Computed values

According to r²SCAN+rVV10 shifted to the HSE06 gap, BiCa₂KCl₈ [P2/m, no. 10] has a principal index of refraction at λ = 589 nm with vibration direction 23° from c of 1.83, a refractive index at 589 nm in a direction 23° from the a axis of 1.85 and a refractive index n_b at 589 nm of 1.85. At the r²SCAN+U shifted to the HSE06 gap level, Ni6OF11 [P1] shows a refractive index at 589 nm in a direction 44° from the a axis of 1.57, a principal index of refraction at λ = 589 nm with vibration direction 41° from c of 1.68 and a refractive index at 589 nm in a direction 46° from the a axis of 1.69. At the r²SCAN+rVV10 shifted to the HSE06 gap level, AlLaBaTe₄ [P2₁/m, no. 11] shows a principal index of refraction at λ = 589 nm with vibration direction 38° from c of 2.99, a refractive index at 589 nm in a direction 20° from the a axis of 3.07 and a refractive index n_b at 589 nm of 3.13. According to r²SCAN shifted to the HSE06 gap, rhombohedral CuLaO₃ has an index of refraction at 589 nm for light polarized perpendicular to the c-axis of 4.55 and an index of refraction for c-polarized light (589 nm) of 4.43. At the r²SCAN+rVV10 shifted to the HSE06 gap level, C₁₆H₁₄N₂O₄ [P-1, no. 2] shows a principal index of refraction at λ = 589 nm with vibration direction 52° from c of 1.53, a refractive index at 589 nm in a direction 36° from the a axis of 1.90 and a n (λ = 589 nm, E at 25° to b) of 2.31. According to r²SCAN shifted to the HSE06 gap, Hg₂SiF₈ [C2/m, no. 12] has a refractive index n_b at 589 nm of 1.55, a refractive index at 589 nm in a direction 29° from the a axis of 1.63 and a principal index of refraction at λ = 589 nm with vibration direction 20° from c of 1.65. According to r²SCAN shifted to the HSE06 gap, RbGeIO6 [P312] has an index of refraction at 589 nm for light polarized perpendicular to the c-axis of 1.76 and an index of refraction for c-polarized light (589 nm) of 1.70. According to r²SCAN shifted to the HSE06 gap, ordered Na₀.₅Li₀.₅HgF₃ [R-3, no. 148] has an index of refraction at 589 nm for light polarized perpendicular to the c-axis of 1.70 and an index of refraction for c-polarized light (589 nm) of 1.63.